Computed values

- monoclinic AlB3N2P2 in Cm, no. 8, atomically thin sheet, 1 monolayer: HSE06@PBE E_vac − E_CBM 3.26 eV
- cubic NiSiAs in F-43m, no. 216, (110) slab, 9.9 Å thin film: revPBE E_vac − E_F 4.51 eV
- rutile titanium dioxide in P4_2/mnm, no. 136, (001) slab, 7.4 Å thin film: PBEsol γ_surf 1.78 J/m² [experimental value: TiO2 (rutile, P42/mnm): mean surface energy = 2.2 J/m² (surface enthalpy)]
- trigonal AlGa2PAs2 in P3m1, no. 156: HSE06@PBE computed band gap 1.80 eV
- Zr2CN in P4/mmm: PET-OMAD-S (machine-learned potential) energy of mixing ΔE_mix (reference states: ZrN and ZrC, both in space group Fm-3m) -58.84 meV atom⁻¹
- monoclinic NbTi3B4 in Pm, no. 6, neutral niobium antisite on the titanium site (NbTi) (site 2 of 3), biaxially strained by -2.4% in the (010) plane (ordered-cell indices), supercell of 32 atoms: AM05 density of states within about 0.4 eV of the Fermi energy 0.445 states/eV per atom
- orthorhombic TiZr2HfN2 in Amm2, no. 38: PET-OMAD-S (machine-learned potential) cell volume per atom 14.6 Å3/atom
- rock-salt scandium phosphide in Fm-3m, no. 225, neutral interstitial hydrogen (H_i), 32-atom cell, Sc-rich growth conditions: PBE energy of formation 0.70 eV
- corundum-type In2O3 in R-3c, (0001) surface, 7.3 Å film: PBEsol E_vac − E_CBM 5.17 eV [experimental value: In2O3 (Ia-3): electron affinity = 4.45 eV]
- rhombohedral lithium orthotellurate in R-3, no. 148, (10-11) slab, 5.0 Å thin film: HSE06@PBE ionisation energy 6.07 eV
- CrNiTe2, (11-20) film, about 8 Å thick, with Se for the outermost Te: PBEsol net magnetization 0.69 μB per atom
- HfZr2TiO8 in Amm2: HSE06 (remark: doubtful: it includes the strain energy of another functional's geometry) energy of mixing ΔE_mix (reference states: HfZr3O8 and HfTi3O8, both in space group Amm2) 38.08 meV atom⁻¹